monoclinic HfO2 [P21/c], Ag on Hf's site, charge -2, spin 1/2, about C1 symmetry, nucleus: O with 4 Hf at 2.10 to 2.27 Å, 4.47 Å from the atom with the most spin; PBEsol on HSE06 geometries; ¹⁷O A_iso -5.27 MHz; ¹⁷O dipolar hyperfine coupling T (A∥ = a_iso + 2T) -2.99 MHz; quadrupolar coupling constant χ of oxygen-17 -0.64 MHz; Voronoi atomic spin population ρ 0.019 electrons
alpha-Al2O3, Hf–Hf complex (Hf_Al–Hf_Al), charge +1, spin 1/2, about D3 symmetry, nucleus: O with 3 Al at 1.85 to 2.00 Å and 1 Hf at 2.01 Å, 2.01 Å from the atom with the most spin, mean of 6 alike; HSE06; ¹⁷O A_iso -0.94 MHz; ¹⁷O dipolar hyperfine coupling T (A∥ = a_iso + 2T) -1.99 MHz; Voronoi atomic spin population ρ 0.018 electrons; p-projected spin magnetization within the atom's PAW sphere 0.005 electrons
baddeleyite (ZrO2), Cl–Ta complex (Cl_O–Ta_Zr), charge 0, spin 1, on the O site with 3 Zr at a mean 2.09 Å, about C1 symmetry, nucleus: O with 1 Ta at 2.10 Å and 3 Zr at 2.14 to 2.27 Å, 2.1 Å from the atom with the most spin; r²SCAN on HSE06 geometries (remark: in a test radical the isotropic part was over 25% off the all-electron value); ¹⁷O A_iso -2.94 MHz; ¹⁷O dipolar hyperfine coupling T (A∥ = a_iso + 2T) -3.12 MHz
zincite (ZnO), Li–Li complex (Li_Zn–Li_Zn), charge -1, spin 1/2, about C1 symmetry, nucleus: O with 2 Zn at 1.98 to 1.99 Å and 1 Li at 2.04 Å, with the most spin; PBEsol on HSE06 geometries; ¹⁷O A_iso -16.1 MHz; ¹⁷O dipolar hyperfine coupling T (A∥ = a_iso + 2T) -61.8 MHz; quadrupolar coupling constant χ of oxygen-17 -5.12 MHz; Voronoi atomic spin population ρ 0.435 electrons
monoclinic Ga2O3, F–Fe complex (F_O–Fe_Ga), charge +1, spin 5/2, on the O site with 3 Ga at a mean 1.91 Å and the Ga site with 6 O at a mean 2.00 Å, about C1 symmetry, nucleus: O with 2 Ga at 1.84 to 1.85 Å and 1 Fe at 1.93 Å, 1.93 Å from the atom with the most spin; r²SCAN on HSE06 geometries (remark: in a test radical the isotropic part was over 25% off the all-electron value); ¹⁷O A_iso -17.5 MHz; ¹⁷O dipolar hyperfine coupling T (A∥ = a_iso + 2T) 1.93 MHz
ordered Hf0.5Zr0.5O2 [Pc], C–W complex (C_O–W_Hf), polar orthorhombic phase, Hf and Zr in alternate (001) planes, charge +1, spin 1/2, on the O site with 2 Hf and 1 Zr at a mean 2.11 Å, about C1 symmetry, nucleus: O with 1 Hf at 2.14 Å, 2 Zr at 2.17 to 2.30 Å, 1 W at 2.18 Å and 1 O at 2.44 Å, 2.59 Å from the atom with the most spin; DD-PBE0 on HSE06 geometries (remark: this charge is never the stable one); ¹⁷O A_iso -30.7 MHz; ¹⁷O dipolar hyperfine coupling T (A∥ = a_iso + 2T) -11.1 MHz; quadrupolar coupling constant χ of oxygen-17 -3.50 MHz; Voronoi atomic spin population ρ 0.071 electrons
zircon-type HfSiO4, N–N complex (N_O–N_O), charge +1, spin 1/2, about C1 symmetry, nucleus: O with 1 Si at 1.61 Å and 2 Hf at 2.13 to 2.30 Å, 2.83 Å from the atom with the most spin; HSE06 (remark: a lower, rearranged state exists); ¹⁷O A_iso -3.24 MHz; ¹⁷O dipolar hyperfine coupling T (A∥ = a_iso + 2T) -2.70 MHz; Voronoi atomic spin population ρ 0.014 electrons; p-projected spin magnetization within the atom's PAW sphere 0.012 electrons
rock-salt MgO, Hf incorporated on the Mg sublattice, charge 0, spin 1, about C2h symmetry, nucleus: O with 5 Mg at 2.03 to 2.18 Å and 1 Hf at 2.21 Å, 2.21 Å from the atom with the most spin, mean of 2 alike; r²SCAN on HSE06 geometries (remark: in a test radical the isotropic part was over 25% off the all-electron value); ¹⁷O A_iso -17.1 MHz; ¹⁷O dipolar hyperfine coupling T (A∥ = a_iso + 2T) -1.87 MHz
alpha-quartz SiO2 [P3_221], interstitial Ir atom, charge +2, spin 1/2, about C1 symmetry, nucleus: O with 2 Si at 1.68 to 1.69 Å and 1 Ir at 2.07 Å, 2.07 Å from the atom with the most spin; r²SCAN on HSE06 geometries (remark: in a test radical the isotropic part was over 25% off the all-electron value); ¹⁷O A_iso -4.10 MHz; ¹⁷O dipolar hyperfine coupling T (A∥ = a_iso + 2T) -1.52 MHz